formula, case, theory, remark, result
4H-SiC, "Be replacing Si next to vanadium replacing Si, ground-state configuration in each charge state", DD-r²SCAN, not checked against measurements, "relaxation volume of the defect with charge 0 1.6 Å3; dE_f/dε for biaxial strain in the (001) plane, tension positive, q = 0 -72 meV/%; dE_f/dε for uniaxial stress ∥ [100] (ε > 0 in tension, q = 0, min. over orientations) -38 meV/%; strain derivative of the defect formation energy for uniaxial stress along [100] (tensile strain positive), charge state 0, maximum over defect orientations -19 meV/%"
corundum (Al2O3), "Hf replacing Al next to Hf replacing Al (Hf_Al–Hf_Al), ground-state configuration in each charge state", r²SCAN, not checked against measurements, "relaxation volume at charge -1, Fermi level at the top of the valence band 25.3 Å3; relaxation volume in charge state -1 with the Fermi level at the conduction band minimum 17.3 Å3"